Simulation summary

When vapor-phase BCl3(OH2) splitting into neutral BCl3 and H2O fragments is calculated with CCSD(T)//ωB97X-D3(BJ) (remark: not checked against measurements), the energy required to break the bond at T = 0 K is 0.20 eV.
When O3* → O2* + O* on Rh(111) precovered with 6.0 O/nm² (1.01 nm² surface supercell) is calculated with harmonic transition-state theory on rev-vdW-DF2 (remark: this method missed its lab check on clean surfaces' barriers; an adsorbed state may be short-lived; it may split as it lands), the log10(k_1/s⁻¹), forward step, T = 200 °C is 12.7, the log10(k_1/s⁻¹), forward step, T = 300 °C is 12.8 and the log10(k_1/s⁻¹), forward step, T = 400 °C is 12.8.
When dysprosium-doped zinc blende GaN, 8.33 at.% on the cation sublattice (fully relaxed Ga44Dy4N48 supercell, one special quasi-random structure) is calculated with LDA (remark: not checked against measurements), the unit-cell parameter a is 4.516 Å.
When the reaction O-H* + RuCpEt(CO)2 → O-RuEt(CO)2* + CpH (RuCpEt(CO)2 = dicarbonyl(cyclopentadienyl)(ethyl)ruthenium) on β-Si3N4(0001) with mixed OH/NH termination (6.0 and 6.0 groups per nm², respectively) (A = 1.50 nm², P = 10 Pa) is calculated with transition-state theory on r2SCAN+rVV10 (remark: this method missed its lab check on sticking probabilities; the slab has a lower form; with estimated vibrations), the log10 of the attempt frequency for reaction from the adsorbed state in s⁻¹ at 250 °C is 12.2 and the log10 of the forward rate constant from the adsorbed state (s⁻¹) at 250 °C is -2.4.
We ran rev-vdW-DF2//r2SCAN+rVV10 on a freestanding MoS2 monolayer with adsorbed GaCl3 (associative (non-dissociative) adsorption at 0.72 nm⁻²) (remark: not checked against measurements; counts from the monomer, though the vapour can be largely dimers) and found that its binding energy to the surface (negative if bound) is -0.60 eV.
When the 90° basal-plane Shockley partial in aluminum nitride (P63mc, No. 186) (slip vector 1/3⟨1-100⟩, slip plane (0001), line sense along ⟨11-20⟩, minimum-energy core found, arrayed dipoles with a core-to-core spacing of 14 Å) is calculated with r²SCAN (remark: not checked against measurements), the shortest Al-N bond length at the Al core is 1.80 Å, the length of the most extended aluminum–nitrogen bond at the aluminum core is 2.08 Å and the Al–Al bond distance in the Al core is 2.65 Å.
When Ta(NtBu)(NEtMe)3 adsorbed on α-cristobalite SiO2(101) with 4.9 single silanols per nm² (associative (non-dissociative) adsorption at 0.61 nm⁻²) is calculated with r2SCAN+rVV10, the adsorbate net charge from Bader analysis is 0.11 e and the ΔE_vac on adsorption is -0.57 eV.
When a vacancy of Si in zinc-blende SiGe (F-43m) (an ordered alloy, charge +1, spin 1/2, about C3v symmetry, nucleus: Si with 4 Ge at 2.40 to 2.41 Å, 2.41 Å from the atom with the most spin, mean of 3 alike) is calculated with DD-PBE0 on HSE06 geometries (remark: sensitive to the k-mesh), the atomic spin population (Voronoi partitioning) is 0.043 electrons.
When the step edge parallel to [001] between (110) terraces of tantalum metal (Im-3m, No. 229) (stepped (210) face without reconstruction, monolayer steps, 7.0 Å terrace width, 10-coordinate Ta atom counting bonds up to 3.41 Å) is calculated with PBEsol, the displacement Δz from the ideal bulk site along the outward normal of the vicinal surface is -0.04 Å, the mean bond strain with respect to the bulk crystal is -1.4 % and the centre of gravity of the occupied d states referenced to the Fermi energy is -1.63 eV.
When the reaction Hf(N(CH3)2)2* → Hf(N(CH3)2)* + N(CH3)2* on Si-terminated HfSi(210) (axes b < c < a) is calculated with RPBE//rev-vdW-DF2 (remark: this method puts whole depositions too far uphill), the reaction energy with each species adsorbed separately is 0.94 eV.
We ran PBEsol on wurtzite AlN with Gd on 8.33% of the cation sites ((0001) film at -2% biaxial strain, one quasi-random Al44Gd4N48 cell) (remark: not checked against measurements) and found that its static relative permittivity ε_r normal to c at constant strain is 8.86 and its ε_33^S (static) is 10.51.
When the point defect Co_Ti in rocksalt titanium mononitride (Fm-3m, No. 225) is calculated with PBEsol (remark: not checked against measurements), the one third of the trace of the isotropic elastic dipole tensor, Tr(P)/3 (positive if the defect expands the lattice) is -1.9 eV.
We ran r2SCAN+rVV10 with HSE06 band edges on the point defect Ru_i in 2H-molybdenum diselenide (remark: a lower state may be missing; a charge may not be stable) and found that its lowest value of q among the stable charge states is -2 e.
We ran transition-state theory on rev-vdW-DF2//r2SCAN+rVV10 on the reaction O-[C3H9Si]* + Mo(NMe2)4 → O-Mo(NMe2)3* + [C3H9Si]NMe2 (Mo(NMe2)4 = tetrakis(dimethylamido)molybdenum) at a full inhibitor layer of (dimethylamino)trimethylsilane (bound by SiMe3(NMe2) + H* → SiC3H9* + C2H7N; 2.7 per nm²) on a-Al2O3 with an OH site density of 7.2 sites/nm² (A = 1.11 nm², P = 10 Pa) (remark: not checked against measurements; one patch of a glass that a learned potential made; the slab has a lower form; with estimated vibrations) and found that its log10 of the site-normalized net reaction rate in s⁻¹ at 150 °C, with competing channels neglected is -27.9, its log10 of the site-normalized net reaction rate in s⁻¹ at 250 °C, with competing channels neglected is -23.6 and its log10 of the site-normalized net reaction rate in s⁻¹ at 350 °C, with competing channels neglected is -20.6.
When hydrogen interstitial defect in a-In-Zn-O, In/Zn = 1/1 (realization no. 5 of the 162-atom cell) is calculated with HSE06 (remark: a learned potential made the glass; the activation energy is too high, to judge by measurements), the long-range diffusion barrier relative to the most stable site, q = +1 is 1.38 eV.
When the removal of one surface atom as CF2(g) on initially unpassivated, dimerized diamond (100) in the symmetric (2×1) structure, after adsorbing 23.7 fluorine atoms per nm² (surface unit cell of 1.01 nm²) is calculated with rev-vdW-DF2//r2SCAN+rVV10 (remark: not checked against measurements; a rebuilt layer, which a real surface needn't reach; an upper bound; r2SCAN+rVV10's magnetism here may be an artefact), the ΔE_rem (minimum over sites found, any ligands supplied by the surface) is 2.57 eV.